PET-OMAD-S (machine-learned potential) run on Ga2BP2Sb [P3m1] finished: ΔEf = 0.08 eV/atom
r2SCAN meta-GGA run on In2O3 [P-4m2] finished: ΔEf = -1.46 eV/atom; vs expt.: In2O3 (cubic, Ia-3): formation enthalpy = -925.79 kJ/mol (298.15 K)
DFT (PBE) run on trigonal TiSiO4 [P321, No. 150] finished: ΔEf = -2.82 eV/atom
r2SCAN meta-GGA run on rhombohedral CsAuC2N2 [R-3, No. 148] (remark: doubtful) finished: ΔEf = -0.18 eV/atom
DFT (PBEsol) run on Sr2TiPbO6 [P4/mmm] finished: ΔEf = -2.44 eV/atom
PET-OMAD-S (machine-learned potential) run on Ag6GaSb [P-6m2] finished: ΔEf = 0.01 eV/atom
SevenNet-l3i5 (machine-learned potential) run on orthorhombic Pt4GeSi3 [Pmn2_1, No. 31] finished: ΔEf = -0.63 eV/atom
MACE-MPA-0 (machine-learned potential) run on cubic Mo2Ni [Fm-3m, No. 225] finished: ΔEf = 0.67 eV/atom